[r2SCAN] Cr at the Σ3 (111)[1-10] symmetric tilt grain boundary in bcc Mo, most stable interstitial site, one solute atom per 0.69 nm² (remark: this method missed its lab check): energy change on moving the solute from a substitutional site in bulk Mo to the segregation site = -0.32 eV